When CuIn4Ni7 (P-6m2, no. 187) is calculated with DFT-r2SCAN, the lattice constant a is 4.277 Å, the lattice constant c is 10.44 Å, the density is 9.370 g/cm³ and the mean distance to the nearest neighbour is 2.514 Å.